r2SCAN+rVV10 gives the band of the rock of CH3 bonded to N (the 3rd highest in wavenumber of 4 such; one mode per cell) at the reacting site after the step O-H* + O-Hf(C5H5)(NMe2)2* → (O)2Hf(C5H5)(NMe2)* + HNMe2 (earlier: HfCp(NMe2)3 binds at O-H and loses NMe2 as HNMe2) on a-SiO₂ surface at a coverage of 4.1 OH/nm² (lateral cell size 1.5 nm²) (remark: such values missed their lab check in r2SCAN+rVV10; one small patch, and a learned potential made the glass; the product may have lower forms) an ω_harm of 1110 1/cm and a harmonic frequency of the deuterated isotopologue (D replacing H) of 845 1/cm.
rev-vdW-DF2 predicts that the band of the Ge-H stretch of GeH bonded to Ge and two Si (one mode per cell) at the reacting site after the step SnH4(g) → SnH3* + H* (at the two atoms of one dimer (bare Ge and bare Ge)) on (2×1) Si(001) with H termination everywhere else (lateral cell size 2.4 nm²) (remark: the product may have lower forms) has an ω_harm of 1975 1/cm.